- AcIn(PO4)2 (P-3): r2SCAN shifted to the HSE06 gap energy at which direct absorption first reaches 1 per micrometre 6.78 eV, theoretical absorption onset relative to the band gap 0.50 eV, energy at which direct absorption first reaches 10 per micrometre 7.69 eV, linear absorption coefficient (direct transitions, 589 nm) 0.00 per μm, η_max of an ideal 0.5 μm thick solar cell (direct transitions only) 0.0 %
- bismuth magnesium titanate (Bi2MgTiO6) (R3): r2SCAN shifted to the HSE06 gap energy at which direct absorption first reaches 1 per micrometre 4.15 eV, theoretical absorption onset relative to the band gap 0.13 eV, energy at which direct absorption first reaches 10 per micrometre 4.25 eV, linear absorption coefficient (direct transitions, 589 nm) 0.00 per μm, η_max of an ideal 0.5 μm thick solar cell (direct transitions only) 0.0 %
- cesium nonachlorodithallate(III) (Cs3Tl2Cl9) (R-3c): r2SCAN+rVV10 shifted to the HSE06 gap energy at which direct absorption first reaches 1 per micrometre 3.54 eV, theoretical absorption onset relative to the band gap 0.16 eV, energy at which direct absorption first reaches 10 per micrometre 3.72 eV, linear absorption coefficient (direct transitions, 589 nm) 0.00 per μm, η_max of an ideal 0.5 μm thick solar cell (direct transitions only) 1.1 %
- Al4TiO8 (C2/m): r2SCAN shifted to the HSE06 gap energy at which direct absorption first reaches 1 per micrometre 4.57 eV, theoretical absorption onset relative to the band gap 0.39 eV, energy at which direct absorption first reaches 10 per micrometre 5.14 eV, linear absorption coefficient (direct transitions, 589 nm) 0.00 per μm, η_max of an ideal 0.5 μm thick solar cell (direct transitions only) 0.0 %
- Pb4Ga4GeS12 (P-421c): r2SCAN shifted to the HSE06 gap energy at which direct absorption first reaches 1 per micrometre 3.25 eV, theoretical absorption onset relative to the band gap 0.12 eV, energy at which direct absorption first reaches 10 per micrometre 3.53 eV, linear absorption coefficient (direct transitions, 589 nm) 0.00 per μm, η_max of an ideal 0.5 μm thick solar cell (direct transitions only) 2.4 %
- C3H5NO3 (P21/c): r2SCAN+rVV10 shifted to the HSE06 gap energy at which direct absorption first reaches 1 per micrometre 6.38 eV, theoretical absorption onset relative to the band gap 0.07 eV, energy at which direct absorption first reaches 10 per micrometre 6.63 eV, linear absorption coefficient (direct transitions, 589 nm) 0.00 per μm, η_max of an ideal 0.5 μm thick solar cell (direct transitions only) 0.0 %
- nickel thiophosphate (NiPS3) (C2/m): r2SCAN+rVV10 shifted to the HSE06 gap energy at which direct absorption first reaches 1 per micrometre 3.02 eV, theoretical absorption onset relative to the band gap 0.08 eV, energy at which direct absorption first reaches 10 per micrometre 3.12 eV, linear absorption coefficient (direct transitions, 589 nm) 0.00 per μm, η_max of an ideal 0.5 μm thick solar cell (direct transitions only) 4.2 %
- BaSr2GaO4F (I4/mcm): r2SCAN shifted to the HSE06 gap energy at which direct absorption first reaches 1 per micrometre 5.88 eV, theoretical absorption onset relative to the band gap 0.15 eV, energy at which direct absorption first reaches 10 per micrometre 6.56 eV, linear absorption coefficient (direct transitions, 589 nm) 0.00 per μm, η_max of an ideal 0.5 μm thick solar cell (direct transitions only) 0.0 %